DFT results

Calculations on Na$_2$CdCoO$_4$ (I-4, #82) with HSE06 hybrid DFT yield a largest magnitude of the magnetisation integrated over one Co-centred atomic sphere of 2.23 Bohr magnetons and a largest magnitude of the magnetisation integrated over one O-centred atomic sphere of 0.11 Bohr magnetons.
With r2SCAN meta-GGA, we obtain for SrI$_2$·2H$_2$O (C2/c, #15) an energy separation ΔE to the next valence band of 0.30 eV.
With HSE06 hybrid DFT, we obtain for C$_{11}$H$_9$N$_3$O$_2$ (P2$_1$, #4) a calculated energy band gap of 2.32 eV.
Calculations on FeOCl-type zirconium nitride iodide with r2SCAN+rVV10 yield a bulk-to-shear modulus ratio of 1.48, a longitudinal acoustic velocity of 3.87 km s⁻¹, a transverse speed of sound of 2.31 km s⁻¹, an average sound velocity of 2.55 km s⁻¹, a θ$_{Debye}$ of 263 K and an amorphous limit of the lattice thermal conductivity of 0.56 W/m·K.
Calculations on TlHoF$_6$ (R-3, #148) with r2SCAN meta-GGA yield an energy separation ΔE to the next valence band of 0.00 eV.
Calculations on Pd$_4$PtAu$_3$ (I4/mmm, #139) with r2SCAN meta-GGA yield a principal component of the electric field gradient at the palladium site of 1.79 ×10²¹ V/m², an electric field gradient asymmetry η at the palladium nucleus of 0.20, a magnitude of the Pd quadrupole coupling constant of 28.6 MHz and a highest pure quadrupole resonance frequency of palladium of 8.50 MHz.
With r2SCAN meta-GGA, we obtain for Bi$_3$NbO$_7$ (P-1, #2) an elastic constant C$_{11}$ of 156 GPa, an elastic constant C$_{12}$ of 39.0 GPa, an elastic constant C$_{13}$ of 50.2 GPa, an elastic constant C$_{22}$ of 123 GPa, an elastic constant C$_{23}$ of 69.3 GPa and an elastic constant C$_{33}$ of 211 GPa.
Calculations on LiSr$_3$BiO$_6$ (C2/c, #15) with r2SCAN meta-GGA yield a hole effective mass along [101] of 1.9 m0, a hole effective mass along [010] of 2.6 m0 and a hole effective mass along a direction 18° from [10−1] of 5.6 m0.
Calculations on Ag$_2$PdF$_6$ (P4$_2$/mnm, #136) with r2SCAN shifted to the HSE06 gap yield a n(E ⊥ c) at 589 nm of 4.05 and a refractive index n$_c$ at 589 nm of 3.09.
With r2SCAN shifted to the HSE06 gap, we obtain for Rb$_2$Bi$_2$Ga$_2$O$_7$ (P-3m1, #164) a n(E ⊥ c) at 589 nm of 1.87 and a refractive index n$_c$ at 589 nm of 1.83.
With r2SCAN+U, we obtain for Na4Ni(P2O7)F2 (Imma) a m$_h$* (∥ c) of 11 m0 and an effective hole mass parallel to a of 15 m0.
Calculations on YAu$_2$GaAl (P4/nmm, #129) with r2SCAN meta-GGA yield a reflectance trough wavelength of 410 nm and a reflectivity at the bottom of the spectral dip of 43 %.
With r2SCAN+SOC, we obtain for Ba$_4$N$_2$ICl (R-3m, #166) a VB spin splitting of 0.00 meV, a k-linear spin-splitting coefficient of the valence band of 0.00 eV Å, a conduction-band spin splitting Δ$_c$ of 0.00 meV and a CB spin-splitting coefficient α of 0.00 eV Å.
Calculations on Sr2(C2HO4)2(C2O4)·2H2O (P21/c) with r2SCAN+rVV10 yield an electron effective mass of 3.60 m0.
Calculations on Bi$_2$CuUS$_6$ (R3, #146) with r2SCAN+rVV10 yield a magnitude of the U spin magnetic moment with spin-orbit coupling of 1.09 Bohr magnetons and a net spin moment μ$_S$ from a spin-orbit calculation of 0.93 μB per formula unit.
Calculations on CdIn2SiAs4 (I-42m) with r2SCAN+rVV10 yield a modulus of rigidity of 31.1 GPa, a tensile modulus of 80.5 GPa, a transverse contraction ratio of 0.29, a ρ of 5.38 g/cc, a hydrostatic bulk modulus of 64.9 GPa and an A^U of 0.71.
With r2SCAN meta-GGA, we obtain for La4Pd3Ga (Pmm2) a La 5d contribution to N(E$_F$) in states per eV per La atom of 0.90, a La 4f contribution to N(E$_F$) in states per eV per La atom of 0.094, a Pd 4d contribution to N(E$_F$) in states per eV per Pd atom of 0.097, a Ga 4s contribution to N(E$_F$) in states per eV per Ga atom of 0.016 and a Ga 4p contribution to N(E$_F$) in states per eV per Ga atom of 0.58.
Calculations on Mg4Pd5Ag (P4/mmm) with r2SCAN meta-GGA (remark: elastically unstable) yield an elastic constant C$_{11}$ of 108 GPa, an elastic constant C$_{12}$ of 123 GPa, an elastic constant C$_{13}$ of 94.4 GPa, an elastic constant C$_{33}$ of 155 GPa, an elastic constant C$_{44}$ of 62.9 GPa and an elastic constant C$_{66}$ of 68.7 GPa.
With r2SCAN meta-GGA, we obtain for TbNiGa$_4$ (Cmcm, #63) a principal component of the electric field gradient at the nickel site of -1.72 ×10²¹ V/m², an electric field gradient asymmetry η at the nickel nucleus of 0.24, a magnitude of the Ni quadrupole coupling constant of 6.74 MHz and a highest pure quadrupole resonance frequency of nickel of 3.40 MHz.
With r2SCAN+SOC, we obtain for Ba2Se3 (I41md) a r2SCAN+SOC band gap of 0.96 eV.
Calculations on C$_{24}$H$_{24}$I$_2$S$_2$Si$_2$ (P-1, #2) with r2SCAN+rVV10 yield a principal component of the electric field gradient at the iodine site of 109 ×10²¹ V/m², an electric field gradient asymmetry η at the iodine nucleus of 0.08, a magnitude of the I quadrupole coupling constant of 1809 MHz and a highest pure quadrupole resonance frequency of iodine of 542 MHz.
With r2SCAN meta-GGA, we obtain for β-YAl3 (R-3m) a modulus of rigidity of 54.9 GPa, a tensile modulus of 133 GPa, a transverse contraction ratio of 0.21, a ρ of 3.63 g/cc, a hydrostatic bulk modulus of 74.6 GPa and an A^U of 0.42. As measured, YAl3 (phase not stated) has a density of 3.613 g/cm³ (X-ray density).
Calculations on RbKTiO3 (P21/m) with r2SCAN meta-GGA yield a magnitude of the K quadrupole coupling constant of 3.61 MHz, a highest pure quadrupole resonance frequency of potassium of 1.85 MHz, a principal component of the electric field gradient at the titanium site of 1.93 ×10²¹ V/m², an electric field gradient asymmetry η at the titanium nucleus of 0.68, a magnitude of the Ti quadrupole coupling constant of 11.5 MHz and a highest pure quadrupole resonance frequency of titanium of 2.34 MHz.
With r2SCAN meta-GGA, we obtain for eta-Ti$_3$Zn$_3$O an elastic constant C$_{11}$ of 279 GPa, an elastic constant C$_{12}$ of 83.0 GPa and an elastic constant C$_{44}$ of 94.0 GPa.